Within PBE, a Ge-on-Ga substitution (Ge_Ga) in ZB gallium arsenide (1 out of 16) is found to have a unit-cell parameter a of 5.789 Å, a mean distance between the dopant and its 4 nearest neighbours of 2.537 Å and a relative change in volume per atom of 1.129 %.

Within PBEsol, AlMg4Sb in R-3m, No. 166 is found to have a unit-cell parameter a of 4.688 Å, a lattice parameter c of 23.65 Å, a D_calc of 2.722 g/cm3, an average distance from each atom to its closest neighbor of 2.804 Å and a shortest interatomic distance d_min of 2.735 Å.

Within PBEsol, a Cu-on-Ni substitution (Cu_Ni) in tetragonal nickel chromite (1 out of 4) is found to have a unit-cell parameter a of 5.818 Å, a lattice parameter c of 8.222 Å, a mean distance between the dopant and its 4 nearest neighbours of 1.973 Å and a relative change in volume per atom of 0.338 %.

Within PBEsol, Ni in Fm-3m is found to have a unit-cell parameter a of 3.463 Å, a D_calc of 9.385 g/cm3, an average distance from each atom to its closest neighbor of 2.449 Å and an average distance between Ni and its 12 nearest neighbours of 2.449 Å. When it is measured, a = 3.517 Å (fcc) and the density is 8.9 g/cm³ (fcc, 298 K).

An Al-on-Cd substitution (Al_Cd) in cubic perovskite cesium cadmium fluoride (1 out of 7) was studied in PBEsol, where its unit-cell parameter a equals 4.440 Å and its mean distance between the dopant and its 6 nearest neighbours equals 1.853 Å.

An As-on-Se substitution (As_Se) in rocksalt strontium selenide in Fm-3m, No. 225 (1 out of 16) was studied in r²SCAN, where its unit-cell parameter a equals 6.284 Å, its mean distance between the dopant and its 6 nearest neighbours equals 3.159 Å and its relative change in volume per atom equals 0.271 %.

An O-on-P substitution (O_P) in Ca2P in R-3m, No. 166 (8.33% O doping, -1% biaxial strain in the (0001) plane) was studied in PBE, where its unit-cell parameter a equals 4.122 Å, its lattice parameter c equals 20.20 Å, its mean distance between the dopant and its 6 nearest neighbours equals 2.562 Å and its relative change in volume per atom equals -1.859 %.

Ba2HfO6Zr in P4/mmm, No. 123 was studied in r²SCAN, where its unit-cell parameter a equals 4.185 Å and its lattice parameter c equals 8.371 Å.